Task: estimate the r2SCAN result for Ta2SiGe3 [C2].
Answer: density ρ 10.64 g/cm³, average distance from each atom to its closest neighbor 2.586 angstrom, a-axis lattice constant 4.914 angstrom, cell parameter along the b axis 8.828 angstrom, cell parameter along the c axis 5.013 angstrom and conventional unit cell angle β 119.3 degrees

Q: What does PET-OMAD-S (machine-learned potential) give for monoclinic BaIn$_4$Bi$_2$ [C2/m] (remark: doubtful: it relaxed to a cell whose proportions differ from the given one's by over 8%)?
A: The formation energy from the elements is -0.3 eV/atom.

Task: estimate the r2SCAN result for rhombohedral Zn$_3$S$_2$Se [R3m] (remark: without LO-TO splitting).
Answer: ω$_{max}$(Γ) 335 cm-1

Task: estimate the TASK result for monoclinic Ag$_3$BiS$_4$ [C2/m].
Answer: DOS within ~0.2 eV of E$_F$ 0.359 states/eV per atom